Calculated properties

According to r2SCAN, SnO2 [C2/m] (on the lattice of PbO2) has a mean distance to the nearest neighbour of 2.123 Å and a mean distance from the Sn site to its 6 nearest neighbours of 2.162 Å.
At the PBEsol level, L12 Fe3Pt (up-up-down spin configuration) shows a mean distance to the nearest neighbour of 2.597 Å.
At the HSE06 level, Al2Ba2O5 [P4/mmm] (fixed Ba2Sc2O5 cell) shows a mean distance to the nearest neighbour of 2.170 Å and a mean distance from the Al site to its 5 nearest neighbours of 2.037 Å.
According to HSE06, Y3GaO6 [Cmc21] (+2.4% uniaxial strain along [100], other dimensions held) has a mean distance to the nearest neighbour of 2.037 Å, a shortest distance from Y to its first shell of neighbours of 2.202 Å and a longest distance from Y to its first shell of neighbours of 2.588 Å.
According to HSE06, CdSe4Zn [P21/c] (+4.5% shear deformation between [001] and [010]) has a mean distance to the nearest neighbour of 2.476 Å, a shortest distance from Se to its first shell of neighbours of 2.350 Å and a longest distance from Se to its first shell of neighbours of 2.845 Å.
According to r2SCAN, InGa3Al2N6 [R3] (-3% biaxial strain in the (11-20) plane, other dimensions held) has a mean distance to the nearest neighbour of 1.890 Å, a shortest distance from In to its first shell of neighbours of 2.086 Å and a longest distance from In to its first shell of neighbours of 2.100 Å.
At the r2SCAN level, AuCu2Pd6Sn3 [Pmmm] (under biaxial strain of -2.25% in the (010) plane, other dimensions fixed) shows a mean distance to the nearest neighbour of 2.710 Å, a shortest distance from Cu to its first shell of neighbours of 2.688 Å and a longest distance from Cu to its first shell of neighbours of 2.805 Å.
According to r2SCAN, AlGaSSeTe [P1] (under biaxial strain of -1.5% in the (100) plane, other dimensions fixed) has a mean distance to the nearest neighbour of 2.331 Å, a shortest distance from Ga to its first shell of neighbours of 2.203 Å and a longest distance from Ga to its first shell of neighbours of 2.650 Å.
At the r2SCAN level, Co3MoSi4 [R3] (under biaxial strain of +3% in the (10-10) plane, other dimensions fixed) shows a mean distance to the nearest neighbour of 2.326 Å, a shortest distance from Mo to its first shell of neighbours of 2.426 Å and a longest distance from Mo to its first shell of neighbours of 2.906 Å.
At the r2SCAN+D3(BJ) level, Se4TiZr [P2/m] (-3% uniaxial deformation along [010], cell otherwise fixed) shows a mean distance to the nearest neighbour of 2.577 Å, a shortest distance from Se to its first shell of neighbours of 2.553 Å and a longest distance from Se to its first shell of neighbours of 2.668 Å.
According to HSE06, Cu2O [Pn-3m] (+6.75% shear deformation between [110] and [001]) has a mean distance to the nearest neighbour of 1.853 Å, a shortest distance from O to its first shell of neighbours of 1.848 Å and a longest distance from O to its first shell of neighbours of 1.863 Å.
According to r2SCAN, C3Nb2W2 [C2/m] (fixed Ta2Nb2C3 cell) has a mean distance to the nearest neighbour of 2.153 Å and a mean distance from the W site to its 5 nearest neighbours of 2.200 Å.
At the r2SCAN level, TaTiW4 [C2/m] (+1.6% uniaxial deformation along [010], cell otherwise fixed) shows a mean distance to the nearest neighbour of 2.743 Å, a shortest distance from Ti to its first shell of neighbours of 2.805 Å and a longest distance from Ti to its first shell of neighbours of 2.812 Å.
According to HSE06, AuCoO2 [P63/mmc] (-2.25% uniaxial strain along [0001], other dimensions held) has a mean distance to the nearest neighbour of 1.936 Å.
According to r2SCAN, CuPtScSn [F-43m] (fixed ScPtCuGa cell) has a mean distance to the nearest neighbour of 2.713 Å and a mean distance from the Sn site to its 8 nearest neighbours of 2.713 Å.
At the HSE06 level, Te [P3121] (+2.4% uniaxial strain along [0001], other dimensions held) shows a mean distance to the nearest neighbour of 2.801 Å, a shortest distance from Te to its first shell of neighbours of 2.801 Å and a longest distance from Te to its first shell of neighbours of 2.801 Å.
According to r2SCAN, Hf2VW3 [P4/mmm] (on the lattice of Ta2VW3) has a mean distance to the nearest neighbour of 2.718 Å and a mean distance from the Hf site to its 14 nearest neighbours of 2.968 Å.
According to r2SCAN, Ga2Al2NAs3 [P-4m2] (+2.25% biaxial strain in the (001) plane, other dimensions held) has a mean distance to the nearest neighbour of 2.338 Å, a shortest distance from As to its first shell of neighbours of 2.440 Å and a longest distance from As to its first shell of neighbours of 2.452 Å.
At the PBEsol level, PbHgSe2 [I-42d] (on the lattice of CdHgSe2) shows a mean distance to the nearest neighbour of 2.595 Å and a mean distance from the Pb site to its 4 nearest neighbours of 2.775 Å.
According to r2SCAN, Ta2TiSiC4 [P3m1] (+2% biaxial strain in the (10-10) plane, other dimensions held) has a mean distance to the nearest neighbour of 2.019 Å, a shortest distance from Si to its first shell of neighbours of 1.932 Å and a longest distance from Si to its first shell of neighbours of 2.016 Å.
At the PBEsol level, Fe2Hf [Fd-3m] (fixed HfMo2 cell) shows a mean distance to the nearest neighbour of 2.800 Å and a mean distance from the Fe site to its 6 nearest neighbours of 2.648 Å.
According to r2SCAN, KRbSe2O8F2 [P1] (-3% biaxial strain in the (010) plane, other dimensions held) has a mean distance to the nearest neighbour of 1.728 Å, a shortest distance from Rb to its first shell of neighbours of 2.714 Å and a longest distance from Rb to its first shell of neighbours of 3.076 Å.
According to HSE06, BaGeK2SSe3 [P1] (fixed BaAg2GeSSe3 cell) has a mean distance to the nearest neighbour of 2.559 Å and a mean distance from the K site to its 5 nearest neighbours of 3.094 Å.
At the r2SCAN+rVV10 level, CaPbTl2Se2I2 [R3m] (on the lattice of CaPbTl2Se2Br2) shows a mean distance to the nearest neighbour of 3.030 Å and a mean distance from the I site to its 3 nearest neighbours of 3.221 Å.
According to r2SCAN, BiNiO3 [R3m] (fixed BiFeO3 cell) has a mean distance to the nearest neighbour of 2.020 Å and a mean distance from the Ni site to its 6 nearest neighbours of 2.033 Å.
At the HSE06 level, CaO6Sr5 [C2/m] (under biaxial strain of -3% in the (010) plane, other dimensions fixed) shows a mean distance to the nearest neighbour of 2.454 Å, a shortest distance from O to its first shell of neighbours of 2.405 Å and a longest distance from O to its first shell of neighbours of 2.588 Å.
At the r2SCAN level, stannite CdCu2Se4Sn (+6.75% shear deformation between [100] and [001]) shows a mean distance to the nearest neighbour of 2.467 Å, a shortest distance from Sn to its first shell of neighbours of 2.572 Å and a longest distance from Sn to its first shell of neighbours of 2.599 Å.
At the HSE06 level, delafossite CuGaO2 (+1.12% shear deformation between [1-100] and [0001]) shows a mean distance to the nearest neighbour of 1.893 Å, a shortest distance from Cu to its first shell of neighbours of 1.859 Å and a longest distance from Cu to its first shell of neighbours of 1.859 Å.
At the HSE06 level, monoclinic Ge2In2O7 (+4.5% shear deformation between [001] and [010]) shows a mean distance to the nearest neighbour of 1.807 Å, a shortest distance from Ge to its first shell of neighbours of 1.722 Å and a longest distance from Ge to its first shell of neighbours of 1.759 Å.
At the PBEsol level, FeHfNi6 [P4/mmm] (+2% uniaxial deformation along [001], cell otherwise fixed) shows a mean distance to the nearest neighbour of 2.490 Å, a shortest distance from Hf to its first shell of neighbours of 2.549 Å and a longest distance from Hf to its first shell of neighbours of 2.610 Å.
According to r2SCAN, In2NSb [R3m] (+4.5% shear deformation between [0001] and [11-20]) has a mean distance to the nearest neighbour of 2.348 Å, a shortest distance from Sb to its first shell of neighbours of 2.747 Å and a longest distance from Sb to its first shell of neighbours of 2.921 Å.
According to HSE06, HfO2 [P42/nmc] (+3% shear deformation between [001] and [110]) (remark: doubtful: two programs disagree under PBEsol) has a mean distance to the nearest neighbour of 2.048 Å, a shortest distance from O to its first shell of neighbours of 2.048 Å and a longest distance from O to its first shell of neighbours of 2.056 Å.